Simulation summary

DFT-HSE06 gives TaNi2Si2 (I4/mmm) an E_form of -0.57 eV per atom.

SevenNet-l3i5 (machine-learned potential) gives monoclinic Ti₄CuAgAl₆ (C2/m) an E_form of -0.37 eV per atom.